## TiNbSn (space group Cmcm)
DFT-r2SCAN results
E_f: -0.3 eV atom⁻¹